The recoil ejection of H from the surface of clean Si(100)-p(2×2) buckled-dimer surface after addition of 0.8 HBr per nm² (outward normal impulse on the hydrogen atom, bound to 1 surface silicon atom and recessed 0.63 Å from the highest atom, recoil energy 3.687 eV, one trajectory in a 1.18 nm² cell at 0 K) was studied in r2SCAN molecular dynamics, where its kinetic energy of the H along the normal (at 2.14 fs) equals 2.58 eV, its kinetic energy of the H along the normal (at 4.96 fs) equals 1.16 eV, its kinetic energy of the H along the normal (at 9.22 fs) equals 0.50 eV and its kinetic energy of the H along the normal (at 15.28 fs) equals 0.25 eV.